Simulation summary

With HSE06 hybrid DFT, we obtain for Sn_Si–H_i in Si (charge 0, spin 1/2, about C3v symmetry, nucleus: Si with 3 Si at 2.34 to 2.35 Å and 1 Sn at 2.55 Å, 2.55 Å from the atom with the most spin, mean of 3 alike) (remark: this charge is never the stable one; sensitive to the k-mesh) a Voronoi atomic spin population ρ of 0.035 electrons, a s contribution to the site's PAW-sphere spin magnetisation of 0.001 electrons, a p-projected spin magnetization within the atom's PAW sphere of 0.010 electrons and a d contribution to the site's PAW-sphere spin magnetisation of 0.002 electrons.